Relaxed structures from a DFT study of Cl on Te's site at the Zn core of the 30° Shockley partial in ZnTe (F-43m)

They can include metastable forms and reference structures, such as a clean host or a free molecule. Learned potentials proposed many of the starting structures, and made any amorphous part.

The defect in the perfect supercell (ClTe287Zn288, net moment 1 μB), relaxed in r2SCAN:
576
Lattice="22.469 -21.184 0 22.469 21.184 0 0 0 17.2967" pbc="T T T"
Te 22.465 -18.538 -0.001
Zn 24.963 -17.654 -0.001
Te 17.474 -15.004 -0.001
Te 24.963 -15.006 -0.001
Zn 19.971 -14.121 -0.001
Zn 27.46 -14.124 -0.001
Te 12.482 -11.474 -0.001
Te 19.971 -11.474 -0.001
Te 27.46 -11.475 -0.001
Zn 14.978 -10.59 -0.001
Zn 22.467 -10.591 -0.001
Zn 29.956 -10.595 -0.001
Te 14.978 -7.943 -0.001
Te 22.467 -7.943 -0.001
Te 29.956 -7.945 0
Zn 9.985 -7.06 -0.001
Zn 17.474 -7.06 -0.001
Zn 24.963 -7.061 -0.001
Zn 32.449 -7.069 0.01
Te 9.985 -4.412 -0.001
Te 17.474 -4.412 -0.001
Te 24.963 -4.413 -0.001
Zn 4.99 -3.53 -0.001
Zn 12.481 -3.529 -0.001
Zn 19.971 -3.53 -0.001
Zn 27.458 -3.53 0.001
Zn 34.945 -3.528 0.011
Te 4.99 -0.882 -0.001
Te 12.481 -0.881 -0.001
Te 19.971 -0.882 -0.001
Te 27.46 -0.882 -0.001
Zn 7.487 0.001 -0.001
Zn 14.978 0.002 -0.001
Zn 22.468 0 0
Zn 29.954 0.003 0.003
Zn 37.453 0.009 0.009
Te 7.488 2.649 -0.001
Te 22.468 2.648 -0.001
Te 29.957 2.649 -0.001
Te 14.978 2.65 -0.001
Te 37.447 2.65 -0.001
Zn 9.985 3.533 -0.001
Zn 17.474 3.533 -0.001
Zn 24.964 3.531 0
Zn 32.453 3.533 0.001
Zn 39.945 3.534 -0.001
Te 9.985 6.182 -0.002
Te 17.474 6.182 -0.002
Te 24.965 6.178 0
Te 32.454 6.18 -0.001
Zn 12.481 7.065 -0.001
Zn 19.972 7.06 -0.001
Zn 27.462 7.061 0
Zn 34.95 7.063 -0.001
Te 19.972 9.709 0
Te 27.462 9.709 0
Zn 22.47 10.591 -0.001
Zn 29.959 10.592 -0.001
Te 22.469 13.239 -0.001
Te 29.958 13.241 -0.001
Zn 17.487 14.114 -0.001
Zn 24.966 14.123 -0.001
Te 24.962 16.77 -0.001
Zn 22.464 21.183 -0.001
Te 36.21 -4.421 2.138
Zn 21.22 -17.652 2.161
Te 21.219 -15.005 2.161
Te 28.709 -15.005 2.161
Zn 16.226 -14.12 2.161
Zn 23.715 -14.122 2.161
Te 16.226 -11.473 2.161
Te 23.715 -11.475 2.161
Te 31.204 -11.475 2.161
Zn 11.234 -10.591 2.161
Zn 18.723 -10.59 2.161
Zn 26.211 -10.592 2.161
Te 11.233 -7.943 2.161
Te 18.723 -7.942 2.161
Te 26.212 -7.944 2.161
Te 33.7 -7.947 2.165
Zn 13.73 -7.06 2.161
Zn 21.219 -7.06 2.161
Zn 28.706 -7.061 2.163
Zn 36.193 -7.069 2.17
Te 6.239 -4.413 2.161
Te 13.729 -4.412 2.161
Te 21.22 -4.412 2.161
Te 28.716 -4.414 2.157
Zn 8.736 -3.53 2.161
Zn 16.226 -3.529 2.161
Zn 23.716 -3.53 2.163
Zn 31.215 -3.533 2.154
Zn 38.701 -3.522 2.17
Te 1.245 -0.884 2.16
Te 8.736 -0.882 2.161
Te 16.226 -0.881 2.161
Te 23.717 -0.882 2.162
Te 31.211 -0.887 2.157
Te 38.697 -0.88 2.165
Zn 3.742 0 2.161
Zn 11.233 0.001 2.161
Zn 18.723 0.001 2.161
Zn 26.212 0.001 2.163
Zn 33.708 -0.009 2.154
Zn 41.196 0.004 2.163
Te 3.743 2.648 2.161
Te 11.233 2.649 2.161
Te 18.722 2.65 2.161
Te 26.213 2.648 2.162
Te 33.706 2.642 2.156
Te 41.192 2.65 2.161
Zn 6.24 3.53 2.161
Zn 13.729 3.533 2.161
Zn 21.219 3.531 2.161
Zn 28.709 3.531 2.163
Zn 36.198 3.534 2.163
Te 13.729 6.182 2.16
Te 21.22 6.179 2.161
Te 28.71 6.178 2.162
Te 36.199 6.18 2.161
Zn 8.736 7.06 2.161
Zn 16.226 7.066 2.16
Zn 23.716 7.061 2.161
Zn 31.207 7.062 2.162
Te 16.225 9.717 2.157
Te 23.716 9.709 2.161
Te 31.206 9.709 2.161
Zn 11.232 10.586 2.163
Zn 18.724 10.589 2.162
Zn 26.213 10.591 2.161
Te 18.725 13.239 2.163
Te 26.213 13.24 2.161
Zn 21.223 14.122 2.162
Zn 28.71 14.123 2.161
Te 21.214 16.77 2.159
Zn 23.713 17.652 2.161
Te 22.468 -18.535 4.323
Zn 24.965 -17.653 4.323
Te 17.475 -15.004 4.323
Te 24.964 -15.005 4.323
Zn 19.971 -14.121 4.323
Zn 27.46 -14.123 4.323
Te 12.482 -11.474 4.323
Te 19.971 -11.474 4.323
Te 27.46 -11.475 4.323
Zn 14.978 -10.59 4.323
Zn 22.467 -10.591 4.323
Zn 29.956 -10.593 4.324
Te 14.978 -7.943 4.323
Te 22.468 -7.943 4.323
Te 29.956 -7.945 4.324
Zn 9.985 -7.06 4.323
Zn 17.474 -7.06 4.323
Zn 24.963 -7.06 4.324
Zn 32.45 -7.061 4.327
Te 9.984 -4.412 4.323
Te 17.474 -4.412 4.323
Te 24.967 -4.413 4.323
Te 32.459 -4.414 4.319
Te 39.945 -4.413 4.324
Zn 4.992 -3.531 4.324
Zn 12.481 -3.529 4.323
Zn 19.97 -3.529 4.323
Zn 27.465 -3.532 4.321
Zn 34.955 -3.534 4.315
Te 4.991 -0.883 4.323
Te 12.481 -0.881 4.323
Te 19.971 -0.881 4.324
Te 27.465 -0.884 4.323
Te 34.953 -0.887 4.319
Te 42.441 -0.882 4.324
Zn 0 0.001 4.323
Zn 7.488 0 4.323
Zn 14.977 0.002 4.323
Zn 22.468 0 4.324
Zn 29.961 -0.002 4.322
Zn 37.446 0.004 4.327
Te 7.488 2.648 4.323
Te 14.978 2.65 4.323
Te 22.468 2.648 4.323
Te 29.96 2.645 4.323
Te 37.448 2.65 4.323
Zn 9.985 3.53 4.323
Zn 17.474 3.532 4.323
Zn 24.964 3.531 4.324
Zn 32.458 3.527 4.321
Zn 39.944 3.533 4.324
Te 9.984 6.178 4.323
Te 17.474 6.181 4.322
Te 24.965 6.178 4.323
Te 32.455 6.176 4.323
Zn 12.481 7.059 4.323
Zn 19.971 7.061 4.324
Zn 27.461 7.061 4.324
Zn 34.95 7.063 4.323
Te 12.481 9.709 4.324
Te 19.972 9.709 4.324
Te 27.462 9.709 4.323
Zn 14.978 10.589 4.323
Zn 22.469 10.591 4.324
Zn 29.958 10.593 4.323
Te 14.979 13.239 4.324
Te 22.469 13.239 4.324
Te 29.957 13.241 4.323
Zn 17.475 14.122 4.323
Zn 24.965 14.123 4.324
Te 24.964 16.77 4.323
Zn 19.974 17.654 4.323
Zn 21.221 -17.651 6.485
Te 21.22 -15.004 6.485
Te 28.708 -15.006 6.485
Zn 16.226 -14.121 6.485
Zn 23.716 -14.122 6.485
Te 16.226 -11.474 6.485
Te 23.716 -11.474 6.485
Te 31.205 -11.476 6.485
Zn 11.233 -10.591 6.485
Zn 18.722 -10.591 6.485
Zn 26.212 -10.592 6.485
Te 11.233 -7.943 6.485
Te 18.722 -7.943 6.485
Te 26.212 -7.944 6.486
Te 33.702 -7.945 6.485
Zn 13.729 -7.059 6.485
Zn 21.218 -7.06 6.485
Zn 28.707 -7.061 6.485
Zn 36.197 -7.06 6.485
Te 6.24 -4.413 6.486
Te 13.729 -4.412 6.485
Te 21.219 -4.412 6.485
Te 28.713 -4.413 6.485
Te 36.201 -4.415 6.485
Zn 8.737 -3.53 6.486
Zn 16.226 -3.529 6.485
Zn 23.716 -3.531 6.485
Zn 31.21 -3.532 6.485
Zn 38.695 -3.529 6.485
Te 1.247 -0.883 6.485
Te 8.736 -0.882 6.485
Te 16.226 -0.881 6.486
Te 23.718 -0.883 6.485
Te 31.209 -0.885 6.486
Te 38.697 -0.882 6.485
Zn 3.744 0 6.485
Zn 11.233 0 6.485
Zn 18.723 0.002 6.486
Zn 26.215 0 6.485
Zn 33.706 -0.003 6.485
Zn 41.194 0.003 6.485
Te 3.743 2.648 6.485
Te 11.233 2.648 6.485
Te 18.723 2.65 6.486
Te 26.214 2.647 6.485
Te 33.704 2.645 6.485
Te 41.193 2.65 6.485
Zn 6.24 3.53 6.485
Zn 13.73 3.53 6.486
Zn 21.219 3.531 6.486
Zn 28.711 3.529 6.485
Zn 36.198 3.533 6.485
Te 13.73 6.179 6.486
Te 21.22 6.179 6.486
Te 28.711 6.177 6.485
Te 36.199 6.18 6.485
Zn 8.736 7.06 6.485
Zn 16.227 7.06 6.485
Zn 23.717 7.061 6.486
Zn 31.207 7.061 6.485
Te 16.226 9.709 6.485
Te 23.718 9.709 6.486
Te 31.206 9.709 6.485
Zn 11.231 10.59 6.485
Zn 18.723 10.591 6.485
Zn 26.214 10.592 6.486
Te 18.723 13.24 6.485
Te 26.213 13.24 6.486
Zn 21.221 14.123 6.485
Zn 28.71 14.123 6.485
Te 21.22 16.771 6.485
Zn 23.717 17.653 6.485
Te 22.468 -18.535 8.647
Zn 24.965 -17.653 8.648
Te 17.474 -15.004 8.647
Te 24.964 -15.005 8.648
Zn 19.971 -14.121 8.647
Zn 27.461 -14.123 8.648
Te 12.481 -11.474 8.647
Te 19.97 -11.474 8.647
Te 27.46 -11.475 8.648
Zn 14.978 -10.59 8.647
Zn 22.467 -10.591 8.647
Zn 29.956 -10.594 8.647
Te 14.978 -7.942 8.647
Te 22.467 -7.943 8.647
Te 29.956 -7.945 8.647
Zn 9.985 -7.06 8.647
Zn 17.474 -7.06 8.647
Zn 24.963 -7.06 8.647
Zn 32.45 -7.061 8.643
Te 9.985 -4.412 8.648
Te 17.474 -4.412 8.647
Te 24.966 -4.413 8.647
Te 39.946 -4.413 8.646
Zn 4.991 -3.531 8.647
Zn 12.481 -3.529 8.648
Zn 19.971 -3.529 8.647
Zn 27.464 -3.532 8.649
Te 4.99 -0.883 8.648
Te 12.481 -0.881 8.648
Te 19.972 -0.881 8.648
Te 27.464 -0.884 8.648
Te 42.441 -0.882 8.647
Zn 0.001 0.001 8.647
Zn 7.487 0 8.648
Zn 14.978 0.002 8.648
Zn 22.468 0 8.647
Zn 29.96 -0.002 8.649
Zn 37.446 0.004 8.643
Te 7.487 2.648 8.648
Te 22.468 2.648 8.647
Te 29.96 2.645 8.648
Te 37.448 2.65 8.647
Te 14.978 2.65 8.648
Zn 9.984 3.53 8.648
Zn 17.474 3.533 8.648
Zn 24.965 3.53 8.647
Zn 32.457 3.528 8.65
Zn 39.945 3.533 8.646
Te 9.984 6.179 8.647
Te 17.474 6.181 8.649
Te 24.965 6.178 8.648
Te 32.455 6.177 8.648
Zn 12.481 7.059 8.648
Zn 19.971 7.061 8.647
Zn 27.462 7.061 8.647
Zn 34.95 7.063 8.647
Te 12.481 9.709 8.647
Te 19.971 9.71 8.647
Te 27.462 9.709 8.648
Zn 14.979 10.589 8.648
Zn 22.469 10.591 8.647
Zn 29.959 10.592 8.647
Te 14.979 13.239 8.646
Te 22.468 13.24 8.647
Te 29.958 13.24 8.647
Zn 17.476 14.122 8.647
Zn 24.965 14.123 8.647
Te 24.962 16.771 8.649
Zn 19.975 17.654 8.648
Te 32.459 -4.414 8.652
Zn 34.956 -3.534 8.655
Te 34.954 -0.887 8.652
Zn 21.221 -17.652 10.809
Te 21.219 -15.005 10.809
Te 28.709 -15.005 10.81
Zn 16.227 -14.12 10.809
Zn 23.715 -14.122 10.809
Te 16.226 -11.473 10.809
Te 23.714 -11.475 10.809
Te 31.204 -11.475 10.809
Zn 11.234 -10.591 10.809
Zn 18.723 -10.59 10.809
Zn 26.21 -10.593 10.809
Te 11.233 -7.943 10.809
Te 18.723 -7.942 10.809
Te 26.211 -7.944 10.809
Te 33.7 -7.947 10.806
Zn 13.73 -7.06 10.809
Zn 21.219 -7.06 10.809
Zn 28.706 -7.061 10.807
Zn 36.193 -7.069 10.8
Te 6.239 -4.413 10.81
Te 13.729 -4.412 10.81
Te 21.22 -4.412 10.809
Te 28.715 -4.414 10.813
Te 36.211 -4.421 10.832
Zn 8.736 -3.53 10.81
Zn 16.226 -3.529 10.809
Zn 23.716 -3.53 10.808
Zn 31.214 -3.533 10.816
Zn 38.702 -3.522 10.8
Te 1.244 -0.883 10.811
Te 8.736 -0.882 10.81
Te 16.226 -0.881 10.81
Te 23.717 -0.882 10.809
Te 31.211 -0.886 10.814
Te 38.698 -0.879 10.806
Zn 3.742 0 10.81
Zn 11.233 0.001 10.81
Zn 18.723 0.001 10.809
Zn 26.212 0 10.808
Zn 33.708 -0.009 10.817
Zn 41.197 0.004 10.808
Te 3.743 2.648 10.81
Te 11.233 2.65 10.81
Te 18.722 2.65 10.81
Te 26.213 2.648 10.809
Te 33.706 2.642 10.814
Te 41.192 2.65 10.809
Zn 6.24 3.53 10.81
Zn 13.729 3.533 10.81
Zn 21.219 3.531 10.809
Zn 28.709 3.531 10.808
Zn 36.198 3.534 10.808
Te 13.729 6.182 10.811
Te 21.22 6.179 10.809
Te 28.71 6.178 10.809
Te 36.199 6.18 10.809
Zn 8.736 7.059 10.81
Zn 16.226 7.066 10.811
Zn 23.716 7.061 10.809
Zn 31.207 7.062 10.808
Te 16.224 9.717 10.814
Te 23.716 9.709 10.809
Te 31.206 9.709 10.809
Zn 11.232 10.586 10.808
Zn 18.724 10.589 10.809
Zn 26.214 10.592 10.809
Te 18.724 13.239 10.808
Te 26.213 13.24 10.809
Zn 21.223 14.123 10.809
Zn 28.71 14.123 10.809
Te 21.212 16.77 10.814
Zn 23.712 17.652 10.811
Te 22.465 -18.538 12.972
Zn 24.962 -17.654 12.972
Te 17.475 -15.004 12.971
Te 24.962 -15.006 12.972
Zn 19.971 -14.121 12.972
Zn 27.459 -14.124 12.972
Te 12.482 -11.474 12.972
Te 19.971 -11.474 12.972
Te 27.459 -11.475 12.971
Zn 14.978 -10.59 12.971
Zn 22.467 -10.591 12.972
Zn 29.955 -10.595 12.972
Te 14.978 -7.943 12.972
Te 22.468 -7.943 12.972
Te 29.955 -7.945 12.971
Zn 9.985 -7.06 12.971
Zn 17.474 -7.06 12.971
Zn 24.963 -7.061 12.971
Zn 32.448 -7.069 12.961
Te 9.985 -4.412 12.972
Te 17.474 -4.412 12.971
Te 24.964 -4.413 12.972
Te 32.468 -4.421 12.992
Te 39.918 -4.422 12.973
Zn 4.991 -3.53 12.972
Zn 12.481 -3.529 12.972
Zn 19.971 -3.53 12.971
Zn 27.458 -3.53 12.969
Zn 34.944 -3.527 12.959
Te 4.99 -0.882 12.972
Te 12.481 -0.881 12.972
Te 19.971 -0.882 12.972
Te 27.46 -0.882 12.972
Te 34.964 -0.895 12.993
Te 42.433 -0.886 12.973
Zn 7.488 0.001 12.972
Zn 14.978 0.002 12.972
Zn 22.467 0.001 12.971
Zn 29.954 0.003 12.968
Zn 37.453 0.009 12.961
Te 7.488 2.649 12.972
Te 22.468 2.648 12.971
Te 29.958 2.649 12.972
Te 14.978 2.65 12.972
Te 37.447 2.651 12.971
Zn 9.985 3.532 12.972
Zn 17.474 3.533 12.972
Zn 24.964 3.531 12.971
Zn 32.453 3.533 12.969
Zn 39.946 3.534 12.972
Te 9.986 6.182 12.972
Te 17.474 6.182 12.972
Te 24.965 6.179 12.971
Te 32.454 6.179 12.972
Zn 12.482 7.065 12.973
Zn 19.972 7.06 12.972
Zn 27.461 7.061 12.971
Zn 34.95 7.063 12.971
Te 12.482 9.717 12.974
Te 19.973 9.709 12.971
Te 27.462 9.709 12.971
Zn 14.975 10.605 12.977
Zn 22.47 10.59 12.972
Zn 29.958 10.593 12.971
Te 22.469 13.239 12.971
Te 29.957 13.241 12.971
Te 14.977 13.269 12.975
Zn 17.487 14.114 12.972
Zn 24.967 14.123 12.972
Te 24.962 16.77 12.972
Zn 19.96 17.652 12.976
Zn 22.464 21.183 12.972
Zn 21.215 -17.655 15.134
Te 21.218 -15.006 15.134
Te 28.709 -15.004 15.134
Zn 16.227 -14.121 15.134
Zn 23.715 -14.123 15.134
Te 16.226 -11.474 15.134
Te 23.716 -11.474 15.134
Te 31.209 -11.467 15.134
Zn 11.233 -10.591 15.134
Zn 18.722 -10.591 15.133
Zn 26.212 -10.592 15.134
Zn 33.706 -10.58 15.134
Te 11.233 -7.943 15.133
Te 18.722 -7.943 15.134
Te 26.212 -7.944 15.134
Te 33.705 -7.915 15.134
Zn 13.73 -7.06 15.134
Zn 21.218 -7.06 15.134
Zn 28.707 -7.061 15.134
Zn 36.198 -7.073 15.134
Te 6.24 -4.413 15.134
Te 13.729 -4.412 15.134
Te 21.218 -4.413 15.133
Te 28.707 -4.413 15.133
Cl 36.2 -4.424 15.136
Zn 8.737 -3.53 15.134
Zn 16.226 -3.529 15.134
Zn 23.714 -3.53 15.133
Zn 31.195 -3.522 15.134
Zn 38.713 -3.525 15.134
Te 1.243 -0.884 15.134
Te 8.736 -0.882 15.134
Te 16.226 -0.881 15.134
Te 23.716 -0.882 15.134
Te 31.202 -0.879 15.134
Te 38.67 -0.894 15.133
Zn 3.742 0 15.133
Zn 11.233 0.001 15.134
Zn 18.723 0.001 15.134
Zn 26.211 0.001 15.134
Zn 33.691 0.009 15.134
Zn 41.182 -0.007 15.134
Te 3.742 2.648 15.134
Te 18.723 2.649 15.134
Te 26.212 2.648 15.134
Te 41.186 2.643 15.134
Te 11.233 2.65 15.134
Te 33.702 2.65 15.134
Zn 6.239 3.532 15.133
Zn 13.729 3.533 15.134
Zn 21.22 3.53 15.134
Zn 28.708 3.532 15.134
Zn 36.199 3.533 15.134
Te 13.73 6.182 15.134
Te 21.22 6.179 15.134
Te 28.709 6.179 15.134
Te 36.199 6.179 15.134
Zn 8.737 7.066 15.134
Zn 16.226 7.065 15.134
Zn 23.717 7.06 15.134
Zn 31.206 7.063 15.133
Te 16.225 9.717 15.134
Te 23.718 9.709 15.134
Te 31.206 9.71 15.133
Zn 18.726 10.586 15.134
Zn 26.214 10.591 15.134
Te 18.727 13.237 15.134
Te 26.213 13.24 15.134
Zn 21.226 14.122 15.133
Zn 28.71 14.123 15.134
Te 21.212 16.769 15.134
Zn 23.713 17.652 15.134
Te 32.47 -4.421 17.275
Te 39.919 -4.422 17.294
Te 34.964 -0.896 17.274
Te 42.433 -0.886 17.294
Te 12.482 9.717 17.294
Zn 14.976 10.604 17.291
Te 14.977 13.269 17.292
Zn 19.961 17.652 17.293
